Simulation summary

amorphous InGaZnO4 generated with a cooling rate of 270 K/ps, O atom (bonded to 2 In and 1 Ga at 1.82 to 2.18 Å), quenched sample no. 1, free of defects; r2SCAN with semicore states (remark: such values missed their lab check; a learned potential made the glass); quadrupole coupling C_Q of ¹⁷O 5.88 MHz